DFT results

When the removal of one surface atom as RuO3(g) on Ru(0001) + 23.8 O/nm² (adsorbed on the bare surface) (0.76 nm² supercell) is calculated with r²SCAN+rVV10 (remark: not checked against measurements; a rebuilt layer, which a real surface needn't reach; an upper bound; r2SCAN+rVV10's magnetism here may be an artefact), the energy cost of removal at the easiest site found, with any ligands abstracted from the surface is 3.91 eV. When MoO2Cl(ads) → MoO2(ads) + Cl(ads) on the Mo(110) surface is calculated with harmonic transition-state theory on optB88-vdW//rev-vdW-DF2 (remark: the same calculation in rev-vdW-DF2 missed its lab check on barriers; the saddle is mainly another motion than the bond's breaking), the log10(k_f/s⁻¹) at 200 °C is 10.2, the log10(k_f/s⁻¹) at 300 °C is 10.6, the log10(k_f/s⁻¹) at 400 °C is 10.9 and the log10 of the reverse rate constant in s⁻¹ at 300 °C, per site at unit coverages is 7.1. We ran r²SCAN on r²SCAN+rVV10 geometries on an O atom (bonded to 2 H, and to Al of the surface) of intact adsorbed H2O on bare NiAl(110) (coverage 1.08 per nm²) and found that its ground-state q_Bader(O) is -1.36 e, its final-state partial charge on O from Bader analysis, including the charge of the core hole is -1.06 e and its number of electrons gained by the adsorbate on core-hole formation from Bader analysis, which overestimates the charge transfer is 0.54. When the gas-phase oxidative addition of HI to Rh(acac) to give RhH(acac)I (acac: acetylacetonate) is calculated with ωB97X-D3(BJ), the length of the reacting I–H bond in the second reactant is 1.61 angstrom, the Mayer's bond order for the reacting iodine-hydrogen bond in the second-listed reactant is 0.99 and the iodine partial charge in reactant 2 (Hirshfeld scheme) is -0.06 e. When the N-Si pair (N_O–Si_Hf) in monoclinic HfO2 (P21/c) (charge -1, on the O site with 4 Hf at 2.14 to 2.25 Å, atom: N with 1 Si at 1.76 Å and 3 Hf at 2.22 to 2.30 Å, part of the defect) is calculated with HSE06 ΔSCF on r²SCAN geometries (remark: such values missed their lab check), the N 1s BE shift referenced to the nitrogen-on-oxygen defect with charge -1 is 0.70 eV. We ran HSE06 on As on S's site in free-standing monolayer 2H-MoS2 (remark: such sites, shapes and spins missed their lab check) and found that its shortest As–Mo interatomic distance at charge -1 is 2.54 angstrom and its net atomic charge of As from Bader analysis, charge state -1 is -0.25 e. When the isolated neutral Al–Sn diatomic system (lowest electronic state found, unrestricted calculation) is calculated with scalar-relativistic CCSD(T) (remark: unlike r2SCAN's), the excess of α over β electrons at an interatomic distance of 0.3 Å is 1. When the splitting of surface-bound ScCl3 into surface-bound ScCl2 and Cl on the Al/Sc-terminated (111) face of Al3Sc already carrying 16.4 adsorbed aluminum atoms per square nanometer (supercell area of 1.16 nm²) is calculated with RPBE//rev-vdW-DF2 (remark: the surface itself rearranges; the barrier may be too high, as the path starts above the reactants' lowest state; the layer rearranges into a lower form than its reference), the forward barrier E_a,fwd, referenced to the adsorbed reactant is 0.92 eV. When the isolated neutral Ar–K diatomic system (lowest electronic state found, relative to the separated-atom limit) is calculated with scalar-relativistic ωB97M-V (remark: not checked against measurements), the E_int at R = 2.8 Å is 0.260 eV, the E_int at R = 3 Å is 0.151 eV, the E_int at R = 3.25 Å is 0.089 eV and the E_int at R = 3.5 Å is 0.059 eV. We ran rev-vdW-DF2 on the reaction TiBr4* → TiBr3* + Br* on N/Ti-terminated TiN(100) (remark: this method missed its lab check) and found that its forward barrier E_a,fwd, referenced to the adsorbed reactant is 0.98 eV and its E_TS − E(gas-phase reactant) is -2.80 eV. We ran RPBE on PBEsol geometries on bismuth replacing iridium at the 60-degree (1/2)⟨110⟩ dislocation in Ir (Fm-3m, #225) (Burgers vector 1/2⟨110⟩, line along ⟨110⟩, glide plane (111), one defect per 8.1 Å of line) (remark: the same calculation in r2SCAN missed its lab check in other metals) and found that its binding energy to the dislocation (positive = attractive) is 1.83 eV. When the dissociation of adsorbed Al(CH3)3 into adsorbed Al(CH3)2 and CH3 on Al-terminated θ-CuAl2(001) with 6.8 preadsorbed CH3 per nm² (supercell area of 1.46 nm²) is calculated with r²SCAN+rVV10//rev-vdW-DF2 (remark: this method puts whole depositions too far uphill; the surface itself rearranges; the layer rearranges into a higher form than its reference, and a lower one may exist), the surface reaction energy ΔE, each adsorbate in its own cell is 0.18 eV.